DFT results

Crystal	Symmetry	Case	Theory	Result
Ni3Fe2Ge	P-3m1	at 3 GPa	r²SCAN	magnetic moment per atom 1.11 μ_B/atom
WNb5C3N3	P3m1	-0.75% biaxial strain in the (10-10) plane	PET-OMAD-S (machine-learned potential)	average volume per atom 10.7 Å³/atom